Simulation summary

Calculations on Nb3Ga2C (#213) with r2SCAN yield a mass per unit volume of 8.13 g/cc, an energy relative to the most stable decomposition products of 30 meV atom⁻¹, a cohesive energy E_c of 5.95 eV/atom and a total density of states (TDOS) at E_F of 0.26 per eV per atom.
With r2SCAN, we obtain for K2SrBe2F8 (R-3m) a shear modulus G of 22 GPa and a Young's modulus of 58 GPa.